Simulation summary

PBEsol predicts that ZnPbBaO2Br2 (Cm) has a formation energy per atom of -1.7 eV atom⁻¹.
PBEsol predicts that BaAs2Bi (C2/m) has an atomic volume of 30 Å3/atom.